First-principles data

crystal, space group, method, result
Sc₃PdZn₈, "R3m, #160", DFT (r2SCAN), bare plasma frequency ωpl 3.19 eV; Fermi-surface rms average of vF 3.53 ×10⁵ m/s; product of resistivity and mean free path 18.3 ×10⁻¹⁶ Ω m²; lowest free-carrier plasma energy 3.03 eV; max. plasma freq. 3.26 eV; product of bulk resistivity and mean free path (ρ0λ) along the optimal axis 17.5 ×10⁻¹⁶ Ω m²
Ba3Mg7Ge4, C2/m, DFT (r2SCAN), elastic stiffness C46 -7.2 GPa
YNi(SO₄)(OH)₃, "Pnma, #62", r2SCAN+U, average spin moment per Ni atom including induced moments 2 Bohr magnetons
dilithium tartrate, "P2₁/c, #14", r2SCAN+rVV10, calculated Eg 4.9 eV
Sr₃In₂F₁₂, "P4/mbm, #127", DFT (r2SCAN), elastic stiffness C11 114 GPa; elastic stiffness C12 45.0 GPa; elastic stiffness C13 51.7 GPa; elastic stiffness C33 148 GPa; elastic stiffness C44 11.0 GPa; elastic stiffness C66 34.8 GPa
BaIrO₂, "Cmcm, #63", DFT (r2SCAN), average Ba Bader charge 1.56 e; average Ir Bader charge 0.70 e; average O Bader charge -1.13 e
Fr₂LiAmI₆, "Fm3̄m, #225", r2SCAN+rVV10, width of the fully spin-polarized energy window below the VBM 0.36 eV; E_CBM(opposite spin) − E_CBM 2.89 eV
Zr₂Pt₉Zn, "P4/mmm, #123", DFT (r2SCAN), zirconium 4d occupation number per atom 2.9; EF-referenced center of mass of the occupied Zr 4d partial DOS -3.67 eV; platinum 5d occupation number per atom 9.0; EF-referenced center of mass of the occupied Pt 5d partial DOS -3.47 eV; zinc 3d occupation number per atom 10; EF-referenced center of mass of the occupied Zn 3d partial DOS -7.02 eV
GaNpCl₄, "R3̄m, #166", r2SCAN+rVV10, magnetization 0.28 T
SmRh₃B, "Pm3̄m, #221", DFT (r2SCAN), Rh local moment (4f moments not included) 0.21 Bohr magnetons
TlCaCeBr6, P-31c, r2SCAN+U, absolute local spin moment on Ce including SOC 1.00 Bohr magnetons; total spin magnetization with SOC 0.99 μB per formula unit
GeNb2O6, Cc, DFT (r2SCAN), germanium 4s occupation number per atom 1.6; occupied Ge 4s band centre relative to the VBM -4.22 eV; germanium 4p occupation number per atom 1.2; occupied Ge 4p band centre relative to the VBM -3.17 eV; niobium 4d occupation number per atom 2.5; occupied Nb 4d band centre relative to the VBM -4.77 eV